Computed values

1. SrCd3Br8 (R-3m, no. 166): r2SCAN+rVV10 NN Cd–Br separation 2.79 Å, NN Sr–Br separation 2.99 Å